Relaxed structures from a DFT study of Mn substituting for Si at the (111) twin boundary in MnP-type NiSi

They can include metastable forms and reference structures, such as a clean host or a free molecule. Learned potentials proposed many of the starting structures, and made any amorphous part.

A periodic cell (MnNi120Si119, net moment 4.6 μB), relaxed in r2SCAN with the first 42 atoms held:
240
Lattice="10.3848 6.2326 0 -7.9396 6.2326 0 0 0 25.4229" pbc="T T T"
Ni 0.103 1.314 0
Ni -0.793 5.013 0
Ni 5.316 5.013 0
Ni -1.729 7.547 0
Ni 4.38 7.547 0
Ni 3.484 11.246 0
Si -4.029 7.242 1.133
Si 2.079 7.241 1.133
Si 8.188 7.241 1.133
Ni 2.18 2.553 1.3
Si -0.035 3.245 1.3
Si -2.482 4.264 1.333
Si 3.626 4.264 1.333
Ni 0.349 8.785 1.3
Ni 6.457 8.785 1.3
Si -1.867 9.478 1.3
Si 4.241 9.478 1.3
Si 1.794 10.497 1.333
Ni -4.705 5.041 1.553
Ni 1.403 5.041 1.553
Ni 7.512 5.041 1.553
Si -6.441 6.582 1.653
Si -0.333 6.581 1.653
Si 5.776 6.581 1.653
Si -6.441 6.582 23.769
Si -0.333 6.581 23.769
Si 5.776 6.581 23.769
Ni -4.705 5.041 23.87
Ni 1.403 5.041 23.87
Ni 7.512 5.041 23.87
Ni 2.18 2.553 24.123
Si -0.035 3.245 24.123
Si -2.482 4.264 24.09
Si 3.626 4.264 24.09
Ni 0.349 8.785 24.123
Ni 6.457 8.785 24.123
Si -1.867 9.478 24.123
Si 4.241 9.478 24.123
Si 1.794 10.497 24.09
Si -4.029 7.242 24.29
Si 2.079 7.241 24.29
Si 8.188 7.241 24.29
Ni -2.556 6.248 2.49
Ni 3.554 6.247 2.482
Ni 9.662 6.244 2.485
Ni -1.697 2.525 2.754
Ni -3.527 8.757 2.759
Ni 2.58 8.754 2.759
Si 2.134 2.169 3.496
Si 0.311 8.398 3.508
Si 6.415 8.4 3.501
Ni 0.427 3.695 3.663
Ni -1.4 9.919 3.672
Ni 4.704 9.918 3.672
Si -4.291 5.473 3.807
Si 1.821 5.482 3.814
Si 7.932 5.468 3.811
Si -1.824 4.496 3.883
Si 4.287 4.5 3.878
Si 2.453 10.723 3.884
Ni -6.522 6.231 3.991
Ni -0.411 6.238 4.004
Ni 5.702 6.238 3.995
Si -0.301 1.534 4.243
Si -2.138 7.763 4.26
Si 3.97 7.757 4.25
Ni -4.395 7.471 4.986
Ni 1.714 7.464 5.01
Ni 7.83 7.467 4.983
Ni -3.539 3.73 5.236
Ni 2.566 3.743 5.217
Ni 0.749 9.96 5.242
Si 0.304 3.43 5.949
Si 4.592 9.649 5.961
Si -1.504 9.656 5.96
Ni 4.723 4.96 6.15
Ni -1.413 4.95 6.166
Ni 2.875 11.17 6.172
Si -6.115 6.683 6.295
Si -0.004 6.699 6.328
Si 6.113 6.717 6.314
Si -3.658 5.72 6.395
Si 2.465 5.697 6.447
Si 8.563 5.72 6.398
Ni -0.435 1.254 6.52
Ni 3.859 7.474 6.535
Ni -2.266 7.496 6.555
Si -2.144 2.773 6.744
Si 3.976 2.816 6.717
Si 2.158 9.007 6.765
Ni 1.744 2.436 7.355
Ni -0.082 8.698 7.457
Ni 5.988 8.703 7.473
Ni -5.377 4.966 7.723
Ni 0.716 4.959 7.707
Ni 6.84 4.97 7.722
Si -1.523 4.669 8.448
Si 4.561 4.636 8.455
Si 2.762 10.925 8.468
Ni -3.216 6.177 8.701
Ni 2.89 6.192 8.742
Ni 9.01 6.242 8.705
Si 0.038 1.824 8.79
Si -5.445 7.017 8.846
Si -1.728 7.901 8.831
Si 4.269 7.944 8.823
Si 0.681 6.921 8.922
Si 6.747 6.956 8.899
Ni -3.875 8.642 8.926
Ni -2.273 2.507 9.014
Ni 2.027 8.759 9.058
Si -3.957 4.038 9.212
Si 0.336 10.297 9.194
Mn 2.153 3.822 9.408
Ni 6.023 3.683 9.935
Ni -0.26 3.712 10.01
Ni 4.157 9.927 9.952
Ni -1.09 6.19 10.247
Ni 5.013 6.186 10.21
Ni -7.193 6.256 10.192
Si -3.327 5.876 11.049
Si 8.912 5.889 11.045
Si 2.796 5.838 11.09
Ni -5.047 7.452 11.082
Ni 1.061 7.413 11.19
Ni 7.144 7.404 11.164
Si 0.673 2.02 11.347
Si 4.318 2.995 11.348
Si -1.838 2.956 11.435
Ni -4.036 3.676 11.423
Si -1.157 8.194 11.379
Si 4.924 8.177 11.366
Si 2.503 9.212 11.415
Ni 0.294 9.908 11.397
Si -5.748 5.249 11.557
Si 0.416 5.197 11.567
Si 6.493 5.198 11.566
Ni 2.147 3.67 11.792
Ni -1.007 1.211 12.71
Ni -1.918 4.912 12.71
Ni -2.86 7.45 12.692
Ni 3.252 7.438 12.718
Ni 2.358 11.147 12.713
Ni 4.23 4.925 12.758
Si -5.718 5.222 13.829
Si 6.496 5.22 13.838
Si 0.418 5.177 13.851
Si 0.685 1.989 14.02
Si -1.763 2.98 14.02
Si 4.336 2.973 13.991
Ni -3.985 3.676 14.014
Si -1.169 8.187 14.039
Si 4.947 8.203 14.035
Si 2.496 9.209 14.009
Ni 0.28 9.901 14.006
Ni 2.154 3.658 14.194
Ni -5.049 7.416 14.275
Ni 1.055 7.407 14.251
Ni 7.168 7.42 14.261
Si -3.307 5.882 14.355
Si 2.8 5.882 14.396
Si 8.901 5.876 14.361
Ni -7.203 6.225 15.18
Ni -1.083 6.206 15.188
Ni 5.019 6.218 15.194
Ni -0.122 3.701 15.498
Ni 5.993 3.701 15.465
Ni 4.156 9.941 15.46
Si -3.96 4.057 16.214
Si 0.323 10.287 16.209
Si 2.154 4.08 16.325
Ni -2.246 2.539 16.381
Ni 3.851 2.55 16.37
Ni 2.031 8.766 16.379
Si -5.476 6.987 16.522
Si 0.638 6.98 16.517
Si 6.75 6.985 16.519
Si 0.008 1.727 16.606
Si -1.835 7.96 16.591
Si 4.289 7.973 16.597
Ni -3.245 6.223 16.706
Ni 2.875 6.241 16.746
Ni 8.98 6.219 16.71
Si -1.522 4.703 16.964
Si 4.605 4.704 16.963
Si 2.763 10.93 16.951
Ni -5.372 4.984 17.702
Ni 0.722 4.999 17.745
Ni 6.851 4.986 17.702
Ni -0.119 8.725 17.943
Ni 1.712 2.483 17.986
Ni 6.002 8.724 17.955
Si -2.129 2.8 18.67
Si 3.975 2.803 18.662
Si 2.143 9.027 18.666
Ni -0.426 1.266 18.892
Ni -2.259 7.502 18.884
Ni 3.857 7.506 18.89
Si -3.65 5.736 19.024
Si 2.461 5.745 19.05
Si 8.568 5.735 19.027
Si -6.112 6.722 19.112
Si -0.008 6.748 19.119
Si 6.11 6.732 19.106
Ni 2.88 11.195 19.246
Ni -1.399 4.971 19.254
Ni 4.717 4.969 19.254
Si 0.302 3.435 19.483
Si -1.52 9.668 19.461
Si 4.591 9.669 19.465
Ni -3.537 3.745 20.179
Ni 2.571 3.745 20.186
Ni 0.738 9.975 20.175
Ni -4.391 7.484 20.425
Ni 1.721 7.488 20.44
Ni 7.829 7.482 20.432
Si -0.302 1.535 21.18
Si -2.135 7.771 21.173
Si 3.977 7.773 21.177
Ni -6.519 6.242 21.424
Ni -0.413 6.247 21.425
Ni 5.699 6.246 21.422
Si -1.822 4.501 21.537
Si 4.286 4.503 21.538
Si 2.453 10.73 21.533
Si -4.288 5.485 21.612
Si 1.819 5.484 21.618
Si 7.928 5.482 21.613
Ni -1.406 9.931 21.748
Ni 0.429 3.696 21.762
Ni 4.706 9.931 21.753
Si 2.14 2.176 21.92
Si 0.306 8.415 21.922
Si 6.417 8.412 21.919
Ni -1.697 2.528 22.667
Ni -3.528 8.761 22.664
Ni 2.581 8.761 22.667
Ni -2.554 6.249 22.937
Ni 3.556 6.25 22.939
Ni 9.662 6.246 22.937

A periodic cell (MnNi120Si119, net moment 4.6 μB), relaxed in r2SCAN with the first 42 atoms held:
240
Lattice="10.3848 6.2326 0 -7.9396 6.2326 0 0 0 25.4229" pbc="T T T"
Ni 0.103 1.314 0
Ni -0.793 5.013 0
Ni 5.316 5.013 0
Ni -1.729 7.547 0
Ni 4.38 7.547 0
Ni 3.484 11.246 0
Si -4.029 7.242 1.133
Si 2.079 7.241 1.133
Si 8.188 7.241 1.133
Ni 2.18 2.553 1.3
Si -0.035 3.245 1.3
Si -2.482 4.264 1.333
Si 3.626 4.264 1.333
Ni 0.349 8.785 1.3
Ni 6.457 8.785 1.3
Si -1.867 9.478 1.3
Si 4.241 9.478 1.3
Si 1.794 10.497 1.333
Ni -4.705 5.041 1.553
Ni 1.403 5.041 1.553
Ni 7.512 5.041 1.553
Si -6.441 6.582 1.653
Si -0.333 6.581 1.653
Si 5.776 6.581 1.653
Si -6.441 6.582 23.769
Si -0.333 6.581 23.769
Si 5.776 6.581 23.769
Ni -4.705 5.041 23.87
Ni 1.403 5.041 23.87
Ni 7.512 5.041 23.87
Ni 2.18 2.553 24.123
Si -0.035 3.245 24.123
Si -2.482 4.264 24.09
Si 3.626 4.264 24.09
Ni 0.349 8.785 24.123
Ni 6.457 8.785 24.123
Si -1.867 9.478 24.123
Si 4.241 9.478 24.123
Si 1.794 10.497 24.09
Si -4.029 7.242 24.29
Si 2.079 7.241 24.29
Si 8.188 7.241 24.29
Ni -2.554 6.248 2.486
Ni 3.557 6.246 2.476
Ni 9.658 6.243 2.493
Ni -1.697 2.526 2.756
Ni -3.528 8.758 2.761
Ni 2.576 8.762 2.75
Si 2.135 2.164 3.499
Si 0.299 8.412 3.501
Si 6.417 8.409 3.502
Ni 0.425 3.69 3.668
Ni -1.412 9.927 3.688
Ni 4.703 9.932 3.66
Si -4.287 5.478 3.809
Si 1.816 5.476 3.797
Si 7.925 5.472 3.814
Si -1.821 4.499 3.886
Si 4.285 4.5 3.882
Si 2.45 10.725 3.898
Ni -6.523 6.237 4.005
Ni -0.414 6.245 4.001
Ni 5.694 6.243 4
Si -0.302 1.534 4.248
Si 3.974 7.775 4.223
Si -2.137 7.765 4.257
Ni -4.392 7.468 4.992
Ni 1.712 7.48 4.977
Ni 7.83 7.472 4.984
Ni -3.537 3.739 5.235
Ni 2.575 3.719 5.221
Ni 0.734 9.963 5.254
Si 4.581 9.662 5.944
Si 0.317 3.427 5.957
Si -1.517 9.658 5.983
Ni -1.393 4.964 6.172
Ni 4.706 4.952 6.172
Ni 2.871 11.181 6.191
Si 2.441 5.72 6.321
Si -6.114 6.717 6.325
Si -0.001 6.732 6.327
Si 6.106 6.724 6.308
Si -3.653 5.721 6.399
Si 8.555 5.724 6.4
Ni -0.424 1.257 6.535
Ni -2.257 7.484 6.545
Ni 3.858 7.496 6.485
Si -2.126 2.798 6.74
Si 3.968 2.774 6.753
Si 2.134 8.998 6.764
Ni 6.003 8.731 7.445
Ni 1.717 2.481 7.477
Ni -0.122 8.702 7.503
Ni -5.374 4.963 7.72
Ni 0.729 4.975 7.701
Ni 6.836 4.98 7.744
Si 4.563 4.642 8.45
Si -1.507 4.704 8.469
Ni 2.877 6.189 8.521
Si 2.766 10.881 8.476
Ni -3.251 6.193 8.722
Ni 9.005 6.194 8.699
Si 0.014 1.718 8.826
Si 6.822 7.017 8.833
Si -1.836 7.93 8.84
Si 4.274 7.926 8.785
Si -5.476 6.96 8.911
Ni -2.221 2.543 9.026
Ni 3.849 2.51 9.047
Si 0.658 6.93 8.979
Ni 2.029 8.717 9.061
Si -3.971 4.025 9.217
Si 2.145 4.073 9.212
Si 0.325 10.264 9.231
Ni 5.98 3.684 9.948
Ni -0.135 3.689 9.963
Ni 5.161 6.18 10.034
Ni 4.139 9.882 9.963
Ni -7.215 6.186 10.226
Ni -1.13 6.198 10.273
Mn 2.904 5.94 10.999
Si -3.352 5.835 11.072
Si 8.875 5.877 11.055
Ni 7.16 7.414 11.144
Ni -5.067 7.39 11.172
Ni 0.935 7.464 11.263
Si 4.886 8.061 11.347
Si 0.638 1.93 11.375
Si -1.811 2.984 11.41
Si 4.289 3.033 11.444
Ni -4.057 3.613 11.412
Ni 2.075 3.614 11.402
Si -1.231 8.221 11.381
Si 2.464 9.175 11.436
Ni 0.242 9.932 11.443
Si -5.751 5.181 11.579
Si 0.443 5.227 11.561
Si 6.429 5.222 11.576
Ni -1.049 1.215 12.712
Ni -1.917 4.917 12.702
Ni -2.892 7.439 12.708
Ni 2.343 11.153 12.696
Ni 3.243 7.51 12.823
Ni 4.261 4.876 12.923
Si -5.737 5.203 13.85
Si 0.359 5.217 13.834
Si 6.501 5.231 13.848
Si 0.654 1.96 14.036
Si -1.774 2.989 14.01
Ni -3.978 3.69 14.026
Ni 2.096 3.675 14.01
Si -1.176 8.188 14.032
Ni 0.27 9.907 14.028
Si 4.308 2.918 14.055
Si 4.959 8.236 14.059
Si 2.492 9.266 14.052
Ni 1.045 7.429 14.246
Ni -5.075 7.399 14.277
Ni 7.161 7.428 14.26
Si -3.311 5.883 14.373
Si 2.763 5.878 14.374
Si 8.896 5.88 14.364
Ni -7.208 6.214 15.205
Ni -1.089 6.217 15.209
Ni 4.999 6.225 15.191
Ni -0.118 3.701 15.475
Ni 5.968 3.702 15.461
Ni 4.165 9.952 15.509
Si -3.955 4.06 16.23
Si 2.15 4.053 16.217
Si 0.306 10.287 16.223
Ni -2.25 2.535 16.382
Ni 3.859 2.523 16.404
Ni 2.021 8.774 16.387
Si -5.477 6.975 16.536
Si 0.638 6.987 16.524
Si 6.738 6.983 16.516
Si -0.001 1.73 16.604
Si -1.827 7.968 16.601
Si 4.275 7.962 16.608
Ni -3.238 6.223 16.722
Ni 2.862 6.22 16.724
Ni 8.972 6.22 16.712
Si -1.515 4.693 16.961
Si 4.585 4.697 16.96
Si 2.755 10.934 16.976
Ni -5.369 4.985 17.723
Ni 0.736 4.986 17.705
Ni 6.838 4.987 17.704
Ni 1.714 2.49 17.958
Ni -0.115 8.725 17.961
Ni 5.993 8.721 17.96
Si -2.132 2.798 18.669
Si 3.972 2.798 18.683
Si 2.142 9.03 18.675
Ni -0.427 1.265 18.889
Ni -2.258 7.503 18.888
Ni 3.85 7.499 18.893
Si -3.649 5.739 19.037
Si 2.455 5.734 19.034
Si 8.563 5.732 19.029
Si -6.11 6.734 19.115
Si -0.003 6.733 19.109
Si 6.103 6.731 19.106
Ni -1.396 4.967 19.25
Ni 4.709 4.967 19.251
Ni 2.88 11.199 19.259
Si 0.309 3.436 19.466
Si -1.522 9.672 19.468
Si 4.585 9.665 19.472
Ni -3.54 3.743 20.179
Ni 2.566 3.743 20.186
Ni 0.737 9.976 20.185
Ni -4.388 7.483 20.441
Ni 1.718 7.481 20.435
Ni 7.824 7.482 20.429
Si -0.305 1.536 21.176
Si -2.133 7.772 21.177
Si 3.974 7.77 21.179
Ni -6.52 6.245 21.425
Ni -0.412 6.244 21.422
Ni 5.697 6.244 21.422
Si -1.824 4.5 21.535
Si 4.285 4.5 21.537
Si 2.453 10.733 21.539
Si -4.288 5.481 21.616
Si 1.819 5.482 21.616
Si 7.928 5.484 21.615
Ni 0.425 3.697 21.752
Ni -1.404 9.931 21.755
Ni 4.704 9.929 21.756
Si 2.136 2.179 21.922
Si 0.306 8.41 21.921
Si 6.416 8.411 21.92
Ni -1.697 2.528 22.667
Ni -3.528 8.761 22.668
Ni 2.579 8.76 22.668
Ni -2.553 6.248 22.937
Ni 3.555 6.248 22.939
Ni 9.664 6.248 22.939

A periodic cell (MnNi120Si119, net moment 4.2 μB), relaxed in r2SCAN with the first 42 atoms held:
240
Lattice="10.3848 6.2326 0 -7.9396 6.2326 0 0 0 25.4229" pbc="T T T"
Ni 0.103 1.314 0
Ni -0.793 5.013 0
Ni 5.316 5.013 0
Ni -1.729 7.547 0
Ni 4.38 7.547 0
Ni 3.484 11.246 0
Si -4.029 7.242 1.133
Si 2.079 7.241 1.133
Si 8.188 7.241 1.133
Ni 2.18 2.553 1.3
Si -0.035 3.245 1.3
Si -2.482 4.264 1.333
Si 3.626 4.264 1.333
Ni 0.349 8.785 1.3
Ni 6.457 8.785 1.3
Si -1.867 9.478 1.3
Si 4.241 9.478 1.3
Si 1.794 10.497 1.333
Ni -4.705 5.041 1.553
Ni 1.403 5.041 1.553
Ni 7.512 5.041 1.553
Si -6.441 6.582 1.653
Si -0.333 6.581 1.653
Si 5.776 6.581 1.653
Si -6.441 6.582 23.769
Si -0.333 6.581 23.769
Si 5.776 6.581 23.769
Ni -4.705 5.041 23.87
Ni 1.403 5.041 23.87
Ni 7.512 5.041 23.87
Ni 2.18 2.553 24.123
Si -0.035 3.245 24.123
Si -2.482 4.264 24.09
Si 3.626 4.264 24.09
Ni 0.349 8.785 24.123
Ni 6.457 8.785 24.123
Si -1.867 9.478 24.123
Si 4.241 9.478 24.123
Si 1.794 10.497 24.09
Si -4.029 7.242 24.29
Si 2.079 7.241 24.29
Si 8.188 7.241 24.29
Ni -2.553 6.249 2.484
Ni 3.554 6.245 2.486
Ni 9.662 6.247 2.484
Ni -1.698 2.528 2.755
Ni -3.527 8.76 2.758
Ni 2.58 8.761 2.757
Si 2.143 2.179 3.508
Si 0.305 8.41 3.503
Si 6.412 8.409 3.503
Ni 0.429 3.695 3.668
Ni -1.41 9.928 3.678
Ni 4.703 9.932 3.672
Si -4.289 5.486 3.81
Si 1.82 5.481 3.812
Si 7.926 5.477 3.808
Si -1.824 4.501 3.881
Si 4.281 4.496 3.896
Si 2.452 10.732 3.889
Ni -6.521 6.247 4.005
Ni -0.412 6.244 4
Ni 5.693 6.241 4.002
Si -0.303 1.536 4.24
Si -2.136 7.767 4.25
Si 3.974 7.771 4.245
Ni -4.39 7.483 5
Ni 1.718 7.482 4.989
Ni 7.826 7.476 4.986
Ni -3.54 3.742 5.236
Ni 0.735 9.97 5.244
Ni 2.567 3.741 5.258
Si 0.309 3.428 5.954
Si -1.525 9.657 5.967
Si 4.593 9.664 5.958
Ni -1.394 4.967 6.159
Ni 4.711 4.957 6.185
Ni 2.889 11.196 6.173
Si -6.112 6.74 6.328
Si 0.001 6.733 6.321
Si 6.111 6.718 6.317
Si -3.651 5.732 6.394
Si 2.456 5.739 6.389
Si 8.565 5.724 6.385
Ni -0.427 1.252 6.521
Ni -2.257 7.494 6.537
Ni 3.861 7.499 6.531
Si -2.129 2.794 6.739
Si 2.145 9.026 6.747
Si 3.962 2.785 6.785
Ni 1.697 2.495 7.495
Ni -0.119 8.712 7.483
Ni 6.003 8.713 7.461
Ni -5.367 4.983 7.721
Ni 0.733 4.992 7.709
Ni 6.856 4.97 7.719
Si -1.541 4.698 8.437
Si 4.608 4.684 8.473
Si 2.772 10.924 8.467
Ni -3.262 6.215 8.712
Ni 2.894 6.219 8.682
Ni 8.97 6.193 8.698
Si 0.001 1.66 8.809
Si -1.845 7.952 8.821
Si 4.296 7.959 8.821
Si -5.477 6.979 8.931
Si 0.653 6.96 8.942
Si 6.747 6.97 8.908
Ni -2.261 2.522 9.014
Ni 2.049 8.754 9.021
Ni 3.841 2.553 9.089
Si -3.962 4.038 9.206
Si 2.133 4.09 9.226
Si 0.342 10.268 9.211
Ni -0.107 3.637 9.789
Ni 6.032 3.69 9.939
Ni 4.165 9.931 9.95
Ni -1.125 6.217 10.187
Ni 5.015 6.214 10.233
Ni -7.211 6.212 10.265
Si -3.285 5.852 11.072
Si 2.804 5.865 11.053
Si 8.894 5.883 11.054
Ni -5.015 7.377 11.177
Ni 7.186 7.439 11.167
Ni 1.103 7.46 11.155
Si 0.711 2.034 11.366
Si 4.457 2.936 11.422
Si -1.708 3.056 11.378
Ni 2.335 3.584 11.369
Ni -3.969 3.659 11.408
Si -1.106 8.15 11.397
Si 4.953 8.198 11.378
Si 2.513 9.23 11.403
Ni 0.288 9.917 11.419
Mn 0.444 5.085 11.597
Si -5.696 5.202 11.576
Si 6.5 5.226 11.572
Ni -1.007 1.231 12.679
Ni 4.219 4.909 12.722
Ni -2.83 7.428 12.732
Ni 3.257 7.446 12.709
Ni 2.363 11.155 12.704
Ni -1.932 4.908 12.768
Si -5.744 5.217 13.842
Si 6.489 5.218 13.84
Si 0.306 5.22 13.883
Si 0.645 1.969 14.041
Si -1.786 2.967 14.009
Si 4.298 2.979 14.008
Ni -4.007 3.675 14.011
Ni 2.065 3.697 13.95
Si 4.935 8.2 14.044
Si 2.489 9.214 14.001
Ni 0.278 9.909 14.012
Si -1.173 8.205 14.067
Ni 1.04 7.415 14.25
Si 8.897 5.889 14.346
Ni -5.074 7.425 14.252
Ni 7.156 7.418 14.258
Si -3.345 5.879 14.38
Si 2.771 5.877 14.352
Ni -7.217 6.213 15.193
Ni -1.127 6.222 15.228
Ni 4.996 6.21 15.181
Ni -0.135 3.694 15.506
Ni 5.967 3.707 15.464
Ni 4.146 9.933 15.468
Si -3.97 4.049 16.217
Si 2.133 4.056 16.178
Si 0.305 10.284 16.213
Ni -2.262 2.526 16.387
Ni 3.846 2.535 16.379
Ni 2.017 8.767 16.374
Si -5.483 6.982 16.514
Si 0.628 6.98 16.517
Si 6.73 6.976 16.512
Si -0.011 1.715 16.603
Si -1.848 7.975 16.613
Si 4.267 7.958 16.596
Ni -3.256 6.22 16.722
Ni 2.858 6.216 16.708
Ni 8.962 6.214 16.707
Si -1.538 4.688 16.973
Si 4.574 4.692 16.954
Si 2.75 10.925 16.957
Ni -5.38 4.984 17.703
Ni 0.732 4.982 17.702
Ni 6.833 4.982 17.699
Ni 1.705 2.494 17.938
Ni -0.12 8.72 17.957
Ni 5.984 8.716 17.951
Si -2.142 2.79 18.673
Si 3.965 2.792 18.666
Si 2.139 9.029 18.664
Ni -0.433 1.26 18.888
Ni -2.265 7.497 18.89
Ni 3.847 7.497 18.885
Si -3.659 5.731 19.033
Si 2.451 5.734 19.025
Si 8.558 5.728 19.024
Si -6.117 6.737 19.102
Si -0.009 6.726 19.104
Si 6.1 6.728 19.106
Ni 4.703 4.963 19.242
Ni 2.877 11.197 19.246
Ni -1.403 4.963 19.253
Si 0.305 3.432 19.462
Si -1.526 9.668 19.465
Si 4.583 9.666 19.463
Ni -3.545 3.739 20.182
Ni 2.562 3.742 20.173
Ni 0.735 9.972 20.179
Ni -4.394 7.48 20.432
Ni 1.713 7.48 20.426
Ni 7.821 7.476 20.432
Si -0.307 1.536 21.175
Si -2.138 7.77 21.176
Si 3.97 7.768 21.173
Ni -6.523 6.245 21.419
Ni -0.415 6.243 21.42
Ni 5.693 6.241 21.42
Si -1.827 4.498 21.536
Si 4.28 4.497 21.53
Si 2.451 10.732 21.533
Si -4.292 5.481 21.614
Si 1.816 5.483 21.612
Si 7.926 5.479 21.613
Ni 0.424 3.696 21.75
Ni -1.408 9.928 21.753
Ni 4.7 9.928 21.751
Si 2.136 2.179 21.918
Si 0.305 8.409 21.919
Si 6.411 8.408 21.92
Ni -1.698 2.527 22.666
Ni -3.53 8.76 22.666
Ni 2.579 8.76 22.665
Ni -2.555 6.247 22.936
Ni 3.553 6.246 22.936
Ni 9.662 6.247 22.936
